Computed values

HCl-assisted aqueous H2O2 oxidation of Si-H in the Si(SiH3)2(OH)-H model cluster of silicon, 3 further explicit waters, etchant at 1 mol/L, its parts already together, multistep oxidation / ωB97M-V/SMD//B3LYP-D4 (remark: this method missed its lab check) / electronic energy of the pre-reaction complex with respect to the separated reactants: -41.6 kJ/mol / electronic energy of the first transition state (Si–O bond formation with hydrogen transfer) with respect to the isolated reactants: -7.2 kJ/mol / ΔEel (separated reactants → INT1 adduct): -15.9 kJ/mol / electronic energy of TS2 (H transfer) relative to the separated reactants: -0.8 kJ/mol / electronic energy of the adduct intermediate IM2 with respect to the separated reactants: -12.5 kJ/mol / electronic energy of the third transition state relative to the separated reactants (H-O forms, Si-H breaks, O-O breaks and 3 H transfers): 63.5 kJ/mol
MoOCl3(ads) → MoOCl2(ads) + Cl(ads) on Si-terminated Mo5Si3(110) / RPBE//rev-vdW-DF2 (remark: this method puts whole depositions too far uphill; a bond is so stretched that an adsorbate may be little more than its pieces) / reaction energy E_rxn, non-interacting separate adsorbates: -0.57 eV
a-InGaZnO (In:Ga:Zn = 2:1:1), In atom (neighbours O at 2.09, 2.10, 2.10, 2.14 and 2.17 Å; nearest metal Zn at 3.02 Å; 4.47 Å from the defect) at an O vacancy holding one H (charge 0; as H on metal; the missing O was bonded to 1 In, 1 Ga and 1 Zn; nearest metals Ga at 1.7 Å, Zn at 1.9 Å, In at 2.5 Å, In at 3.7 Å and In at 3.9 Å) / r2SCAN meta-GGA (remark: a learned potential made the glass; it may ionize in a larger cell; this form is never the stable one in HSE06) / site-projected s spin magnetisation (PAW sphere): 0.002 electrons / atomic p spin population (PAW sphere): 0.001 electrons / l = 2 spin population in the atom's PAW augmentation sphere: 0.001 electrons
Ti diffusion along the Σ5 (310)[001] symmetric tilt grain boundary in bcc W / RPBE (remark: the same calculation in r2SCAN missed its lab check) / relative energy of substitutional Ti, referenced to the most stable Ti state there: 0.00 eV / relative stability of the Ti_W–V_W pair (energy above the most stable Ti state there): 1.82 eV / excess energy of interstitial or interstitialcy Ti over the most favorable Ti state there: 2.85 eV
one N2 molecule on a free-standing h-BN sheet one atomic layer thick with a hole made by removing one N atom and its three nearest neighbours, its 6 edge atoms each bearing a single H, at the transition state for passing through / r2SCAN+rVV10 (remark: within the noise) / wavenumber of the imaginary mode along the path with the sheet atoms held in place: 92 cm-1
SiHCl3 adsorbed on Si-terminated C54-TiSi2(111) precovered with 3.9 (Cp) per nm², 1.82 nm² cell / rev-vdW-DF2 (remark: this method missed its lab check on clean surfaces; the layer has a lower arrangement that the search missed) / binding energy to the surface (negative if bound): -0.38 eV
Ti diffusion along the Σ11 (332)[1-10] symmetric tilt grain boundary in fcc Al / DFT (PBEsol) (remark: the same calculation in r2SCAN missed its lab check) / diffusion activation energy along [1-10], including any defect formation: 1.39 eV / diffusion activation energy along [11-3], including any defect formation: 2.07 eV
AlP (F-43m) with Se replacing 1.56% of the P atoms (3.8×10²⁰ cm⁻³), periodic array of neutral dopants, at the undoped r2SCAN lattice, no spin-orbit coupling / TASK on r2SCAN geometries (remark: the same calculation in HSE06 missed its lab check) / theoretical band-gap change ΔEg for jellium electron doping of the pure host to the same carrier concentration: -0.026 eV / conductivity effective mass of the undoped host with an equal electron concentration in jellium: 0.371 m_0 / unscreened plasma energy ħω_p of the undoped host at the same electron density in jellium: 1.19 eV
Pt(111)-(2×2) with 0.25 ML of O in fcc sites, Ru atom (in C8H10O2Ru; bonded to 6 C, and to O of the surface) of the adsorbed product of the step Ru(dmbd)(CO)3 → Ru(dmbd)(CO)2* + CO* (dmbd = 2,3-dimethylbutadiene), coverage 0.94 per nm² / r2SCAN ΔSCF on r2SCAN+rVV10 geometries (remark: not checked against measurements; the program warned about the relaxation's electronic state; the product may have lower forms; less sure for a transition metal in a compound) / core-level Ru 3d5/2 binding-energy shift (relative to Ru bonded to 7 C in gaseous Ru(dmbd)(CO)3, after adding the adsorbate-free surface's work function): -0.99 eV / initial-state part of the Ru 3d5/2 shift (relative to Ru bonded to 7 C in gaseous Ru(dmbd)(CO)3, after adding the adsorbate-free surface's work function): 1.52 eV / final-state (screening) part of the Ru 3d5/2 shift (relative to Ru bonded to 7 C in gaseous Ru(dmbd)(CO)3, after adding the adsorbate-free surface's work function): -2.51 eV
the reaction SiH2I2* → SiHI2* + H* on Si-terminated NbSi2(10-12) precovered with 5.2 I per nm², 1.53 nm² cell / rev-vdW-DF2 (remark: not checked against measurements; the surface itself rearranges) / reaction energy E_rxn, non-interacting separate adsorbates: -0.17 eV
the aqueous cleavage of the Si-H bond of Si(SiH3)(OH)2-H (a cluster model of silicon) by NH2O⁻, 3 further explicit waters, etchant at 1 mol/L, associative path / PBE0-D3(BJ)/SMD//B3LYP-D4 (remark: this method missed its lab check; a lower path may exist) / Gibbs free energy of activation ΔG‡ at 25 °C for the greatest climb from the reactants or any previously reached minimum: 67.5 kJ/mol / per-bond log10 TST rate (rate in s⁻¹) for 1 M etchant at T = 25 °C: 1.0
ordered Ga0.5Al0.5Sb (P-4m2), interstitial Mn atom, an ordered alloy / r2SCAN+rVV10 with HSE06 band edges (remark: a lower state may be missing) / 0–0 transition energy for electron capture starting from charge state +2: 0.59 eV / relaxation energy for electron capture in charge state +2: 0.09 eV / ⟨ħω⟩ (e⁻ capture, initial q = +2): 21 meV / lower limit of the Huang-Rhys parameter for electron capture at q = +2: 4.3 / classical NMP barrier (e⁻ capture, initial charge state +2): 0.69 eV / PL band width W(300 K) for electron capture by the +2 state: 0.17 eV